HSE06 gives trigonal hafnium beryllium carbide (HfBe2C2) (P-3m1) a magnetic moment of 0.00 μB per atom. r²SCAN predicts that rhombohedral B2O6RbTa (R-3c) has a formation energy of -2.77 eV per atom. r2SCAN+U predicts that rhombohedral B2BaO6Pt (R-3) (spin-restricted) has a formation energy of -2.28 eV per atom. r2SCAN+rVV10 predicts that tetragonal Cl4F2PdTl2 (I4/mmm) has a density of 5.63 g/cm³, an energy above competing phases of 70 meV/atom and a cohesive energy of 3.02 eV/atom. r2SCAN+D4 gives triclinic C6N4O2S2 (P-1) a magnetic moment of 0.00 μB per atom. r²SCAN gives LaZn2Ga2 (I4/mmm) a surface energy of the lowest termination of the easiest face of 1.10 J/m² and a work function of the lowest termination of the easiest face of 3.95 eV. r²SCAN gives MgBe2Se3 (Cmc21) a density of 3.89 g/cm³, an energy above competing phases of 34 meV/atom and a cohesive energy of 3.90 eV/atom. r2SCAN+U predicts that rhombohedral lithium tungsten technetium oxide (Li2WTcO6) (R3) has a largest atomic moment of 1.57 μB, a magnetisation of 0.00 T and a lead of parallel spins over the best other order of -55 meV per magnetic atom. r²SCAN predicts that TlPtF3 (Pm-3m) has a largest atomic moment of 1.06 μB, a magnetisation of 0.00 T and a lead of parallel spins over the best other order of -228 meV per magnetic atom. PBEsol+DMFT at 1200 K gives trigonal lanthanum iron nitride (LaFeN2) (P3_121) (double counting: following, kelvin: 1200) a magnetic ions' share of the states at the poorer edge of the gap by DMFT, taken as 0 if there is no gap or a wide band sets it of 42 %. HSE06 gives Na3NbSe4 (P-43m) a volume of 45.8 Å³ per atom. r²SCAN gives orthorhombic cesium chromium fluoride (CsCr2F6) (Imma) a formation energy of -3.03 eV per atom.